DFT results

hydroxylated wurtzite ZnO(0001) with 5.6×10¹⁴ cm⁻² bridging OH groups, reaction O-ZnEt* + O3 → O-Zn(OOOEt)* (oxidant's insertion; following O-H* + ZnEt2 → O-ZnEt* + C2H6; the grafted Zn is bonded to one O and one OH of the surface), 1.08 nm² surface cell | HSE06-D3(BJ)//r2SCAN+rVV10 (remark: not checked against measurements; an electron probably moves on adsorption; its electronic state is in doubt; one determinant describes ozone poorly; the polar slab has an unscreened field; the surface has already gained unpaired spins) | activation energy from the adsorbed state 0.15 eV
hydroxylated m-ZrO2(-111) with 4.5 bridging OH/nm², reaction C2H3O2* + H2O → AcOH + OH* at a full inhibitor layer of acetic acid (bound by AcOH + OH* → C2H3O2* + H2O; 4.5 per nm²), 1.33 nm² supercell | r2SCAN+rVV10 (remark: this method missed its lab check on layers' densities and losses) | reaction energy with the products still adsorbed, referenced to the separated reactants 0.06 eV | reaction energy from the separated reactants to the separated products 1.16 eV | reaction energy for desorption of the gaseous product 1.10 eV
monoclinic HfO2 (P21/c), point defect Hf_i, total magnetic moment 0 μB for q = +4 and 1 μB for q = +3 | HISS (remark: an unsure charge correction; such barriers missed their lab check, and real ones can be far lower) | classical electron trapping barrier from configuration-coordinate potential energy curves, defect charge +4 before capture 1.04 eV | nonradiative electron capture barrier in the Marcus approximation, charge state +4 before capture 0.92 eV
ZB Al0.67Sc0.33N containing titanium dopants on 12.5% of cation sites and compensating cation vacancies at a site fraction of 4.17%, relaxed lattice parameters and positions (zero stress), one Al24Sc16Ti6N48 SQS, no configurational averaging | r2SCAN+rVV10 (remark: not checked against measurements) | energy relative to the wurtzite phase 150.4 meV per formula unit
monoclinic HfZrO4 (Pc), F_O-Vac_O pair, polar orthorhombic phase, Hf and Zr in alternate (001) planes, charge 0, spin 1/2, on the O site with 2 Hf and 1 Zr at a mean 2.11 Å and the O site with 2 Hf and 2 Zr at a mean 2.19 Å, about C1 symmetry, nucleus: Zr with 7 O at 2.03 to 2.30 Å, 3.56 Å from the atom with the most spin | r2SCAN on HSE06 geometries (remark: hardly checked against measurements for such a metal; the orbital term is left out, and may be large; the isotropic part lacks core polarization; in a test radical the isotropic part was over 25% off the all-electron value) | axial hyperfine parameter b of ⁹¹Zr (defined by A∥ = a + 2b) -0.47 MHz
scandium-doped wurtzite AlN (16.7% of cation sites), relaxed lattice parameters and positions (zero stress), one Al40Sc8N48 SQS, no configurational averaging | PBEsol | longitudinal sound velocity v33^D 9.53 km s⁻¹
wurtzite BeO (P63mc), point defect H_O, charge state +1 | r2SCAN + T-matrix (remark: not checked against measurements; the defect's scattering is probably a little low; a weak resonance can come from the cell's size) | resonance frequency for phonon scattering 6.2 THz
gaseous VMe, name: methylvanadium | ωB97M-V//ωB97X-D3(BJ) | V 4s weight in the excess-electron MO of the relaxed anion 68 % | V 3d weight in the excess-electron MO of the relaxed anion 5 % | excess-electron orbital weight outside the occupied free-atom shells (relaxed anion) 21 % | root-mean-square (RMS) radius of the orbital occupied by the extra electron in the geometry-optimized anion 2.9 Å
a regular Si-Si bond near the interface of Si4O5N2 on Si(001), 1.0 Å into the Si from interface 1, total charge 0, reaction: Si-Si + NH3 → Si-NH2 + H-Si | RPBE + transition-state theory with a kT/h prefactor (remark: one path at one site in one model; not checked against measurements) | log10 of the ZPE-corrected forward rate constant in s⁻¹ at 125 °C -15.0 | log10 of the ZPE-corrected forward rate constant in s⁻¹ at 400 °C -3.4 | log10(k_reverse [s⁻¹]) at 125 °C, incl. ZPE -4.9 | log10(k_reverse [s⁻¹]) at 400 °C, incl. ZPE 2.6
Si2N2O (Cmc21), vacancy of N next to a vacancy of Si, charge +1, spin 1, about C1 symmetry, nucleus: O with 2 Si at 1.62 to 1.63 Å, 2.62 Å from the atom with the most spin | HSE06 | principal component of A(¹⁷O) with the smallest absolute value 0.32 MHz | ¹⁷O HFC principal value Aii (second largest in magnitude) 0.40 MHz | ¹⁷O principal hyperfine coupling constant (largest in magnitude) -11.0 MHz | core contribution to the ¹⁷O Fermi contact term 3.01 MHz
transition state of the gas-phase protolysis Ru(CH3)Cp(CO)2 + CH3OH → Ru(CH3O)Cp(CO)2 + CH4, on the singlet potential energy surface | ωB97X-D3(BJ) | absolute value of the imaginary frequency 1022 1/cm | length of the extra ruthenium-hydrogen bond connecting the two reaction partners 1.89 Å | Ru-H Mayer bond order (extra bond between the reactants) 0.18 | Hirshfeld fragment charge (first reactant) 0.20 e
non-crystalline In-Ga oxide of metal composition In:Ga = 1:2, O atom (bonded to 1 In and 2 Ga at 1.87 to 2.14 Å), quenched structure 2, no defects | r²SCAN (remark: such values missed their lab check; a learned potential made the glass) | NQCC C_Q for ¹⁷O 5.37 MHz | electric-field-gradient (EFG) asymmetry η 0.21
bare W(110), surface W atom (bonded to H and 10 W, and to S of the adsorbate; 0.1 Å above the adsorbate-free surface's top heavy atom) beside the adsorbed product of the step EtSH → SEt* + H* (EtSH dissociates at a bond to H), coverage 0.88 per nm² | PBEsol ΔSCF on r2SCAN+rVV10 geometries (remark: its lab check passed, but had no case like this; the product may have lower forms) | binding energy Eb of the tungsten 4f7/2 level with respect to the Fermi energy after calibration to one experimental line 31.30 eV | W 4f7/2 relative binding energy (substrate line set to zero) -0.09 eV
gas-phase reaction e + AlF2I → AlF2 + I⁺ + 2e | CCSD(T)//ωB97X-D3(BJ) (remark: not checked against measurements) | 0 K thermochemical limit for the reaction 13.71 eV
wet-etch step in which HF in water breaks the Ge-H bond of GeF3-H, with 3 extra explicit water molecules and 1 M etchant, via an associative route other than the lowest route identified | PBE0-D3(BJ)/SMD//B3LYP-D4 (remark: this method missed its lab check; rough, as a constrained structure stands in for a saddle; ωB97M-V's barriers for Ge and SiGe are far above those from measured etch rates) | free energy of activation ΔG_act (25 °C, max. rise from reactants or any prior minimum) 92.8 kJ/mol
non-crystalline SiO2 with 4.1 surface OH groups per square nanometer, tetrakis(dimethylamido)titanium adsorbed on a full inhibitor layer of acetic acid (bound by AcOH + OH* → C2H3O2* + H2O; 3.4 per nm²), 1.45 nm² periodic slab, gas held at 10 Pa | transition-state theory on optB88-vdW//r2SCAN+rVV10 (remark: not checked against measurements; one patch of a glass that a learned potential made; the slab has a lower form; with estimated vibrations) | common logarithm of the fraction of sites occupied by the intact molecule at equilibrium at 250 °C, disregarding reactions -6.3
Pt(111) (clean surface), HfCl4 adsorbed on a full inhibitor layer of butanethiol (bound by BuSH → C4H9S* + ½ H2; 5.4 per nm²), less one molecule per cell,, 1.67 nm² supercell | transition-state theory on r2SCAN+rVV10 (remark: not checked against measurements; with estimated vibrations) | decadic logarithm of the molecular desorption rate constant in s⁻¹ at 150 °C 12.4
gas-phase reaction Ni(CH2CHCH2)Cp → NiCp + CH2CHCH2 | a collision-limit estimate on ωB97M-V//PBE0-D3(BJ) with Lindemann falloff (remark: not checked against measurements; unsure, as CCSD(T) disagrees) | log10(k_max / s⁻¹) at 300 °C in 100 Pa N2, with k_max an upper bound on the rate constant -5.3
the aqueous cleavage of the Si-O bond of Si(OH)2F-OSiH3 (a cluster model of SiO2) by acid hydrolysis with H3O⁺, 1 further explicit water, etchant at 1 mol/L, associative path | r2SCAN-D4/SMD//B3LYP-D4 (remark: this method missed its lab check; a structure keeps a stray imaginary mode; with so few waters the separated reactants lie too high, so the etchant seems too reactive) | free energy of activation ΔG_act (25 °C, max. rise from reactants or any prior minimum) 82.9 kJ/mol | log10 of the pseudo-first-order Eyring rate constant per bond in s⁻¹ at 25 °C and 1 mol/L etchant -1.7
gaseous VH4, name: vanadium tetrahydride | binary-encounter-Bethe (BEB) theory on Hartree-Fock orbitals with an ωB97M-V threshold (remark: not checked against measurements; Hartree-Fock's electronic state may differ from DFT's) | total ionization cross section at an incident electron energy of 70 eV 5.46 Å² | total ionization cross section at an incident electron energy of 100 eV 5.26 Å² | total ionization cross section at an incident electron energy of 200 eV 4.18 Å² | total ionization cross section at an incident electron energy of 500 eV 2.49 Å² | total ionization cross section at an incident electron energy of 1000 eV 1.52 Å²
antifluorite Rh2P, monocrystalline, zero surface specularity, mean over crystallographic orientations | r2SCAN+SOC + a Boltzmann size-effect model (remark: not checked against measurements; its bulk resistivity comes from a calculation that missed its lab check) | 295 K resistivity of a 5 nm-thick film 12.1 micro-ohm cm | 295 K resistivity of a 10 nm-thick film 8.33 micro-ohm cm | 295 K resistivity of a 20 nm-thick film 6.21 micro-ohm cm | 295 K resistivity of a 50 nm-thick film 4.82 micro-ohm cm
gas-phase reaction Ba(NEt2)2 → BaH(NEt2) + EtN=CHMe | transition-state theory on ωB97M-V//PBE0-D3(BJ) (remark: not checked against measurements; the saddle lies below the separated products) | log10[k∞(200 °C)/s⁻¹] 3.0 | log10[k∞(300 °C)/s⁻¹] 5.3 | log10[k∞(400 °C)/s⁻¹] 6.5
gas-phase reaction VCl3(NCO) → VCl3 + NCO | ωB97M(2)//PBE0-D3(BJ) (remark: not checked against measurements) | BDE at 298 K 332.1 kJ/mol
Mn-doped antipolar orthorhombic Pbca ZrO2 with 3.12% Mn on the cation sites and 1.56% charge-compensating O vacancies on the O sites, relaxed lattice parameters and positions (zero stress), one Zr31MnO63 SQS, no configurational averaging | r2SCAN+rVV10 (remark: not checked against measurements) | short lattice constant of the pseudocubic cell 5.030 Å | bpc (apc ≤ bpc ≤ cpc) 5.096 Å | largest pseudocubic lattice parameter 5.257 Å
tetragonal Pt2Si (I4/mmm), no deviation from stoichiometry | PBEsol + transition-state theory with r2SCAN vibrations (remark: the same calculation in r2SCAN missed its lab check on diffusion in compounds; a lower path may exist) | Arrhenius activation energy of the c-axis mass-transport diffusion coefficient of Pt (not the tracer coefficient) at 300 °C 3.34 eV | log10 of the mass-transport (non-tracer) diffusion coefficient of Pt along the c axis in cm²/s at 100 °C -43.5 | log10 of the mass-transport (non-tracer) diffusion coefficient of Pt along the c axis in cm²/s at 300 °C -28.4 | log10 of the mass-transport (non-tracer) diffusion coefficient of Pt along the c axis in cm²/s at 400 °C -24.0
the gas-phase dissociation CF3CH2OH → OCH2CF3 + H, parent molecule: 2,2,2-trifluoroethanol | ωB97M-V//ωB97X-D3(BJ) (remark: not checked against measurements) | bond dissociation energy at 0 K 4.46 eV
the gas-phase dissociative ionization e⁻ + SiH2(SH) → SiH(SH) + H⁺ + 2 e⁻ | r2SCAN-D4//ωB97X-D3(BJ) (remark: not checked against measurements) | 0 K thermochemical limit for the reaction 16.08 eV
a 6-atom Co cluster on Cu(111), lowest heaped or upright form | r2SCAN+rVV10 | closest Co···Co contact within the cluster 2.16 Å | shortest bond length to surface Cu 2.41 Å | Bader net charge on the supported cluster (positive = electron-deficient) 0.53 e | net Hirshfeld spin moment of the cluster 12.4 μB | cluster–support adhesion energy, E_adh (gas-phase cluster fixed in the adsorbed geometry as reference, positive for binding) 9.36 eV
wurtzite-phase AlN, uniform switching path through layered-hexagonal, (0001) film, ε_biax = -3% | LDA | half the switched polarization along c 151.7 μC/cm²
amorphous In-Ga-Zn oxide (In:Ga:Zn = 2:2:1), In atom (bonded to 6 O at 2.13 to 2.59 Å), defect-free, quenched sample 8 | HSE06 on r2SCAN geometries (remark: such values missed their lab check, which had only other elements; a learned potential made the glass) | ¹¹⁵In NMR quadrupolar coupling parameter C_Q 181 MHz
gas-phase ion-pair formation e⁻ + IrCp(SMe2) → Ir(SMe2)⁺ + Cp⁻ + e⁻ | B2GP-PLYP-D3(BJ)//ωB97X-D3(BJ) (remark: not checked against measurements; a ground state's spin is unsure) | 0 K thermochemical limit for the reaction 8.85 eV
w-GaN with 18.8% Hf and 6.25% compensating vacancies on the cation sublattice, zero stress, one Ga36Hf9N48 special quasirandom structure (SQS), single-domain | LDA (remark: the same calculation in r2SCAN+rVV10 missed its lab check; functionals disagree widely) | piezoelectric strain coefficient d33 11.4 pm/V | film piezoelectric modulus d33,f under substrate clamping, along c 6.97 pm/V